Calculated properties

SCAN+rVV10 run on SrCa2SSe2 in Immm finished: energy of mixing from Sr3SSe2 and Ca3SSe2 in the Immm structure = 14.20 meV/atom